DFT results

formula & space group & method & energy of formation [eV/atom] \\
\hline
Er2Mn6As5 & I4/mmm, tetragonal & DFT-PBE & -0.43 \\